DFT results

HSE06 ΔSCF on r²SCAN+rVV10 geometries predicts that a surface Ga atom (bonded to 3 N, and to Cl of the adsorbate; 1.6 Å below the adsorbate-free surface's top heavy atom) beside reacted SiMe3Cl (split into C3H9FSi (with F from the slab, with no bond to the surface) and Cl (on Ga)) on GaN(10-10), with one F on each top Ga and one H on each top N (surface concentration Γ = 1.01 nm⁻²) (remark: its lab check passed, but had no case like this; other products may be lower) has a Ga 2p3/2 CLS relative to the substrate component of 0.34 eV.